DFT results

Compound, Symmetry, Case, Method, Remark, Electron effective mass [mₑ]
Cu2CdSiSe2Te2, C2, "ε_[001] = -3%, uniaxial", r2SCAN, -, 0.10
KClF6, R-3m, -0.8% (11-20) biaxial strain, SCAN, doubtful, 2.00
Li2Ba2AsBi, P-6m2, keeping the Li2Ba2SbBi lattice, r2SCAN, doubtful, 0.19
SrCuSBr, P4/nmm, -, OFR2, -, 0.36